| Formula | Symmetry | Theory | Lattice constant a [Å] |
|---|---|---|---|
| NaCrSiO4 | P213 | PBE+U | 7.579 |